compound  space group  system  functional  remark  average electron effective mass [m₀]  expt.
trigonal InGaAl₄N₆  P3m1  (0001) in-plane biaxial strain of +1.5%  GGA-PBE  -  0.28  -
monoclinic Ca₂Mg₄AsBi₃  Cm  [001] axis strained uniaxially by -1.2%  SCAN  -  0.07  -
tetragonal YSc₂InN₄  I4̄m2  [110] axis strained uniaxially by +1.6%  GGA-PBEsol  -  0.29  -
orthorhombic ordered W₀.₇₅Mo₀.₂₅Se₂  Pmm2  -  GFN1-xTB (tight binding)  -  0.68  -
Ta2O5  Cmmm  +1.5% biaxial strain in the (001) plane  SCAN  doubtful  0.43  -
VReSe4  -  sheet  GLLB-SC  -  0.57  -
MoSe2  -  sheet, -1.2% uniaxial strain in its plane, at right angles to a shortest lattice vector  DFT-LDA  doubtful  0.66  -
SnSiO4  Cmmm  at 6 GPa  GGA-PBE  -  0.27  -
tetragonal Sr₂ZrSnO₆  P4/mbm  -  TPSS  -  0.37  -
orthorhombic ordered Hf₀.₅Zr₀.₅O₂  Pmmn  P = 4.5 GPa  GGA-PBEsol  -  0.86  -
monoclinic ordered Ge₀.₅Si₀.₅O₂  P2₁  -  r²SCAN  -  0.55  -
CdS  P63mc  -  GLLB-SC  -  0.17  CdS (phase not stated): electron mass 0.2 m_e (isotropic)
orthorhombic PbAl₂HfO₆  Imm2  (010) in-plane biaxial strain of -3%, no out-of-plane cell relaxation  GGA-PBE  -  1.03  -
tetragonal ordered PbS₀.₂Te₀.₈  I4/mmm  -  SCAN  -  0.21  -
monoclinic magnesium tungstate  -  (100) in-plane biaxial strain of +1.6%, no out-of-plane cell relaxation  AM05  doubtful: the differences between the cells may be largely numerical noise or rounding  2.29  -
trigonal AlBP₂  P3m1  (0001) in-plane biaxial strain of +1%  SCAN  -  0.41  -
h-boron nitride  -  (0001) in-plane biaxial strain of +1%  DFT-LDA  -  0.50  -
monoclinic Al₃As₂Sb  Cm  (001) in-plane biaxial strain of +2%  GGA-PBEsol  -  0.36  -
tetragonal La₂ScAlO₆  P4/mmm  P = 4.5 GPa  optB86b-vdW  -  0.61  -
ScCu2InO4  C2/m  +2% biaxial strain in the (010) plane  GGA-PBEsol  -  0.49  -
rhombohedral LiNbCl₆ (lithium hexachloroniobate)  R3̄  -  vdW-DF  -  1.88  -
GeS  -  sheet, +1.6% uniaxial strain in its plane, at right angles to a shortest lattice vector  GLLB-SC  -  0.20  -
tetragonal CdPbO₂  P4mm  -  vdW-DF-C09  -  0.57  -
trigonal LaYIn₂O₆  P3m1  -  WC  -  0.31  -